Calculated properties

- trigonal Na2TiF6 (sodium hexafluorotitanate) in No. 162, neutral F vacancy (V_{F}), 27-atom cell: HSE06 calculated widest gap near the Fermi level 5.368 eV, calculated gap between filled and empty levels 0.748 eV, net spin moment of the cell 1 μB, largest spin moment on one atom 0.727 μB
- rhombohedral Al3CrZn2O8 in No. 166, neutral Cr antisite on the Zn site (Cr_{Zn}), 28-atom cell: rSCAN calculated widest gap near the Fermi level 0.846 eV, calculated gap between filled and empty levels 0.000 eV
- trigonal RuMn2C6N6 in No. 162, neutral Mn vacancy (V_{Mn}), 30-atom cell: evGW0@r²SCAN (remark: doubtful) calculated widest gap near the Fermi level 3.025 eV
- rhombohedral CaCsN3O6 in No. 146, Cs-site K (K_{Cs}), 1 in 4: r²SCAN+D3(BJ) calculated widest gap near the Fermi level 3.023 eV, calculated gap between filled and empty levels 3.023 eV
- orthorhombic Ti2PbBaO6 in No. 38, neutral O vacancy (V_{O}) (site 4 of 4), 30-atom cell: PBEsol calculated widest gap near the Fermi level 1.731 eV, calculated gap between filled and empty levels 0.133 eV
- triclinic KAsS3 in No. 1, S-site Se (Se_{S}) (2-fold site), 1 in 18: HSE06 calculated widest gap near the Fermi level 2.797 eV, calculated gap between filled and empty levels 2.797 eV
- monoclinic ZnCd5S6 in No. 6, neutral Cd vacancy (V_{Cd}) (site 2 of 5), 24-atom cell: BEEF-vdW (remark: doubtful: the moment doesn't fit the electron count, so bands are partly filled on this k-mesh) calculated widest gap near the Fermi level 1.274 eV, calculated gap between filled and empty levels 0.000 eV
- MgLa2GeO6 in R-3, Si substituting for Ge, 1 in 4: r²SCAN+D3(BJ)-ATM calculated widest gap near the Fermi level 4.785 eV, calculated gap between filled and empty levels 4.785 eV